DFT results

r2SCAN-D4//ωB97X-D3(BJ) gives the gas-phase ion-pair formation e⁻ + Ru(MeCp)2 → Ru(MeCp)⁺ + MeCp⁻ + e⁻ (remark: not checked against measurements) a reaction threshold energy from thermochemistry at 0 K of 9.84 eV.
LAK on r2SCAN geometries gives a Ga atom (neighbours O at 1.80, 1.84, 1.85 and 1.88 Å; nearest metal Ga at 3.09 Å; 4.49 Å from the defect) at an O vacancy holding one H (charge 0; as H on metal; the missing O was bonded to 3 Ga; nearest metals Ga at 1.7 Å, Ga at 1.9 Å, Ga at 2.1 Å, Ga at 3.4 Å and Ga at 3.5 Å) in amorphous GaZnO_x (Ga/Zn = 5/1) (remark: a learned potential made the glass; it may ionize in a larger cell; this form is never the stable one in HSE06) a site-projected s spin magnetisation (PAW sphere) of 0.010 electrons, a p-projected spin density integrated over the atomic PAW sphere of 0.007 electrons and a l = 2 spin population in the atom's PAW augmentation sphere of 0.001 electrons.
a collision-limit estimate on CCSD(T)//PBE0-D3(BJ) gives the gas-phase reaction GeMe2Cl2 → GeMeCl2 + Me (remark: not checked against measurements) a log10 of the upper limit to the high-pressure-limit rate constant (s⁻¹) at 200 °C of -18.4, a log10 of the upper limit to the high-pressure-limit rate constant (s⁻¹) at 300 °C of -11.9 and a log10 of the upper limit to the high-pressure-limit rate constant (s⁻¹) at 400 °C of -7.4.
DFT-r2SCAN predicts that an extra Cu atom in organosilicate glass (SiCOH) with two methyl groups to three Si (charge +1, mean over cells' lowest sites) (remark: this method missed its lab check; the glass is a bond-switching model) has a first-neighbour distance of the Cu atom of 1.92 Å.
DFT-r2SCAN gives a-InGaZnO (In:Ga:Zn = 4:2:3) with one O atom replaced by N (O site coordinated by one Ga (1.82 Å), two Zn (1.97, 2.02 Å) and one In (2.26 Å) in the pristine host) (remark: a learned potential made the glass; not checked against measurements, and a related check on crystals missed; a single hole may be bound too weakly; one site in one model) a donor ionization energy (+/0) of 0.91 eV, an E<sub>CBM</sub> - E(0/−) of 0.50 eV, an E(+/0) - E<sub>VBM</sub> of 0.11 eV and an acceptor ionization energy (0/−) of 0.51 eV.
DFT-r2SCAN predicts that Bi-doped Σ9 (221)[1-10] symmetric tilt grain boundary of fcc Cu (site of lowest segregation energy, one solute atom per 0.77 nm²) has a shortest Bi–Cu interatomic distance involving the solute of 2.51 Å, an atoms-in-molecules (AIM) charge of the Bi solute atom of 0.23 e and a bismuth solute atomic volume from Voronoi analysis of 15.0 Å³.
transition-state theory on r2SCAN+rVV10 gives the reaction GeH4(g) → GeH3* + H* (dissociative adsorption) at neighbouring atoms of two dimers in one row (bare Si and bare Si) on clean Si(001)-2×1 (2.36 nm² cell) (remark: this method missed its lab check on barriers) a log10 of the gas-surface reaction rate in s⁻¹ per free site at a reactant gas pressure of 1 Torr and 400 °C of 3.9, a log10 of the gas-surface reaction rate in s⁻¹ per free site at a reactant gas pressure of 1 Torr and 600 °C of 3.7, a log10 of the gas-surface reaction rate in s⁻¹ per free site at a reactant gas pressure of 1 Torr and 800 °C of 3.6, a log10 of the gas-surface reaction rate in s⁻¹ per free site at a reactant gas pressure of 1 Torr and 1000 °C of 3.6, a log10[k(400 °C)/s⁻¹], starting from the adsorbed state of 10.4 and a log10[k(600 °C)/s⁻¹], starting from the adsorbed state of 10.8.
transition-state theory on r2SCAN+rVV10 predicts that the reaction SiH4(g) → SiH3* + H* (dissociative adsorption) at two neighbouring rebonded atoms at a step's foot (bare Ge and bare Ge) on otherwise H-saturated Si(001)(2×1) containing rebonded SB steps (lateral cell area of 4.73 nm²) (remark: this method missed its lab check on barriers) has a log10 of the gas-surface reaction rate in s⁻¹ per free site at a reactant gas pressure of 1 Torr and 400 °C of 4.1, a log10 of the gas-surface reaction rate in s⁻¹ per free site at a reactant gas pressure of 1 Torr and 600 °C of 4.0, a log10 of the gas-surface reaction rate in s⁻¹ per free site at a reactant gas pressure of 1 Torr and 800 °C of 3.9, a log10 of the gas-surface reaction rate in s⁻¹ per free site at a reactant gas pressure of 1 Torr and 1000 °C of 3.9, a log10[k(400 °C)/s⁻¹], starting from the adsorbed state of 11.3 and a log10[k(600 °C)/s⁻¹], starting from the adsorbed state of 11.4.
r2SCAN-D4//ωB97X-D3(BJ) gives the pre-reaction complex of the gas-phase protolysis ZrF<sub>4</sub> + N<sub>2</sub>H<sub>4</sub> → Zr(NH<sub>2</sub>NH)F<sub>3</sub> + HF (singlet state) (remark: not checked against measurements) a relative enthalpy at 298 K (vs. separated reactants) of -98.9 kJ mol⁻¹.
scalar-relativistic r2SCAN gives the Be–Ti pair (neutral atoms, isolated) (most stable electronic state found within the spin-unrestricted approach) a net number of unpaired electrons at 1.3 Å of 0.00, a net number of unpaired electrons at 1.4 Å of 0.00, a net number of unpaired electrons at 1.5 Å of 4, a net number of unpaired electrons at 1.6 Å of 4 and a net number of unpaired electrons at 2.2 Å of 4.
rev-vdW-DF2//r2SCAN+rVV10 predicts that the reaction O-H* + HfCl4 → O-HfCl3* + HCl on amorphous SiO<sub>2</sub> with a methylated surface, used as a model of SiOCH, having 2.8 Si-CH<sub>3</sub> and 1.4 OH per square nanometer (slab cell with a surface area of 1.45 nm²) (remark: r2SCAN+rVV10 missed its lab check on barriers; one patch of a glass that a learned potential made; the slab may have a lower form) has an activation barrier relative to the adsorbed state of 0.59 eV and a saddle-point energy relative to the isolated reactants of -0.22 eV.
rev-vdW-DF2 predicts that the surface reaction CH<sub>3</sub>C(CH<sub>2</sub>)CH<sub>3</sub>_ads → CH<sub>3</sub>C(CH<sub>2</sub>)CH<sub>2</sub>_ads + H_ads on single-crystal Mo(110) has a length of the breaking C-H bond in the transition state of 1.56 Å, an imaginary frequency of the transition state (magnitude, rigid slab) of 695 cm⁻¹, a net Bader charge on the adsorbate in the activated complex of -0.83 e and a zero-point energy contribution to the forward activation barrier of -0.13 eV.
DFT-r2SCAN gives Si on Hf's site in a stack of orthorhombic Hf0.5Zr0.5O2 between W(001) electrodes (1.0 Å from the electrode's outer plane at interface 1, at a site bonded to 6 O, 7.5×10¹³ per cm²) (remark: one site in one model; the defect moves or rebonds away from this site; includes a wider rearrangement of the stack; not checked against measurements) a formation energy at the electrode Fermi level, referenced to Si and hcp Hf of 1.81 eV.
r2SCAN+rVV10 gives the reaction Si(nBu)(OH)3 → C4H11O3Si* + H* (by C-H scission; Si(nBu)(OH)3 = butyltrihydroxysilane) on W(110) (clean surface) (slab cell with a surface area of 1.13 nm²) (remark: not checked against measurements) a reaction energy before product desorption, relative to the separated reactants, with the surface annealed of -2.39 eV.
DFT-HSE06 gives BaZn<sub>2</sub>Sn<sub>2</sub> [P4/nmm] (r2SCAN-relaxed structure) an average Fermi velocity of 11.7 ×10⁵ m/s.
r2SCAN ΔSCF on r2SCAN+rVV10 geometries gives a C atom (bonded to 3 H and Hf; one of 2 alike) of gaseous bis(cyclopentadienyl)dimethylhafnium (HfCp2Me2) (free molecule) (remark: its lab check passed, but lacked some of these elements) an E<sub>B</sub>(C 1s) (E<sub>vac</sub> = 0, calibrated to one experimental line) of 288.43 eV, a C 1s binding energy shift relative to C bonded to 4 H in gas-phase CH<sub>4</sub> of -2.42 eV, an initial-state contribution to the C 1s core-level shift relative to C bonded to 4 H in gas-phase CH<sub>4</sub> of -0.96 eV and an electronic relaxation part of the carbon 1s XPS shift, referenced to C attached to 4 H in CH<sub>4</sub> vapour of -1.46 eV.